B3LYP-D4/C-PCM with no outer waters predicts that aqueous [Sn(C2H6O7P2)(OH)(H2O)]⁻ (distorted seesaw, singlet, ligand bound by 2 phosphoryl O, protonated at alcohol O and phosphoryl O ×2; ligand, in any protonation state: 1-hydroxyethane-1,1-diphosphonate) has a minimum bond length between Sn and the ligand's phosphoryl O of 2.195 Å, a d_max(Sn–O_phosphoryl) of 2.264 Å, a bond distance between tin and the hydroxyl oxygen of 2.162 Å and a Sn–OH2 bond length of 2.703 Å.